{"formula": "RbLaIn2Cl6", "sg": "R3", "xc": "r2SCAN+rVV10", "effective mass of electrons in the (001) plane [m₀]": 13, "me* along c [m₀]": 20}
{"formula": "U2ZrS5", "sg": "Pnma", "xc": "DFT (r2SCAN)", "avg. Bader charge (U) [e]": 1.93, "avg. Bader charge (Zr) [e]": 2.15, "avg. Bader charge (S) [e]": -1.20}